First-principles data

| Formula | Space group | System | Method | Remark | Result |
|---|---|---|---|---|---|
| bare Ir(111) | - | band of the antisymmetric deformation of CH3 bonded to C (mixed with the bend of CH bonded to two C and Ru; 2 modes per cell) at the reacting site after the step Ru(EtCp)2 → C14H17Ru* + H* (Ru(EtCp)2 dissociates at a C-H bond of an ethyl's CH3), 1.0 nm² cell | PBEsol | not checked against measurements; the product may have lower forms | infrared intensity (per cell, field normal to the surface) 2.0 km/mol |
| lone Cr adatom at a square-microfaceted A step on Ag(111) | - | - | r²SCAN+rVV10 | - | energy at the step's foot relative to the terrace -0.590 eV |
| amorphous In-Zn oxide (In:Zn = 1:3) | - | O atom (bonded to 1 In and 3 Zn; 3.15 Å from the defect) at an O vacancy holding one H (charge +1; as H on metal; the missing O was bonded to 4 Zn; nearest metals Zn at 1.9 Å, Zn at 2.0 Å, Zn at 2.0 Å, Zn at 3.0 Å and Zn at 3.5 Å) | r2SCAN | such values missed their lab check; a learned potential made the glass | quadrupole coupling C_Q of ¹⁷O 2.09 MHz; field-gradient asymmetry η 0.55 |
| Y2O3(111) (bixbyite, hydroxylated, 3.1 bridging OH/nm²) | - | band of the skeletal bend at Y bonded to six O (mixed with the skeletal bend at Si bonded to three C and O; one mode per cell) at the reacting site after the step O-H* + SiMe3(NMe2) → O-SiMe3* + HNMe2, cell covering 1.9 square nanometres | rev-vdW-DF2 | not checked against measurements; the product may have lower forms; less sure, as it couples to atoms that were held | infrared intensity (per cell, field normal to the surface) 1.5 km/mol |
| HfZrO4 | Pc | Ga on Hf's site next to W on Hf's site, an ordered alloy, in its lowest form at each charge | DD-r²SCAN | not checked against measurements | transition level above valence band (0/-1) 4.10 eV; pressure coefficient of the transition level's height above the valence band (0/-1) 14 meV/GPa; pressure coefficient of the transition level's depth below the conduction band (0/-1) 0 meV/GPa |
| amorphous WO3 | - | reaction W-O + H2S → W-SH + H-O of one molecule with one W-O bond, at one 1.7 Å bond picked for a low transition state, with the attacked W bonded to 4 O, and the leaving O to 1 W | r²SCAN+rVV10 | this method missed its lab check on reaction energies; a learned potential made the glass; other bonds change too; its cells are open ones, with large voids; the search is unsure in glasses with a metal; the attacked bond doesn't fully break | free energy of reaction (each gas at 1 bar, 25 °C) -0.43 eV; free energy of reaction (each gas at 1 bar, 400 °C) 0.21 eV; free energy of reaction (each gas at 1 bar, 900 °C) 1.01 eV |
| α-cristobalite SiO2(101) with a single-silanol density of 4.9 nm⁻² | - | reaction O-SiH2I* + OH → O-SiHI* + H2O (hydrogen abstraction by a radical; following O-H* + SiH2I2 → O-SiH2I* + HI; the grafted Si is bonded to one O of the surface), calculated in a cell of 1.63 square nanometers | transition-state theory on HSE06-D3(BJ)//r²SCAN+rVV10 | not checked against measurements; a lower path may exist; depends by tenths of an eV on whether the radical is hydrogen-bonded; depends on whether the radical takes a hydrogen bond; the saddle may be that of another motion | log10 of the rate of crossing the barrier in s⁻¹ (from the gas at 1 Torr, per free site, 200 °C) 5.1; log10 of the rate of crossing the barrier in s⁻¹ (from the gas at 1 Torr, per free site, 300 °C) 4.9; log10 of the rate of crossing the barrier in s⁻¹ (from the gas at 1 Torr, per free site, 400 °C) 4.8; log10 of the rate constant of crossing the barrier in s⁻¹ (from the adsorbed state, 100 °C) 11.1; log10 of the rate constant of crossing the barrier in s⁻¹ (from the adsorbed state, 200 °C) 11.6; log10 of the rate constant of crossing the barrier in s⁻¹ (from the adsorbed state, 300 °C) 11.9 |
| substitutional Y on the Cu site in amorphous Cu50Ta50 | - | site average | PBEsol on r²SCAN geometries | not checked against measurements; a learned potential made the glass; some hops differ from the host atom's; only 2 sites gave a value; sites were chosen for an easy hop of the host's atom | binding energy to a neighbouring Cu vacancy (positive if they attract) 0.89 eV |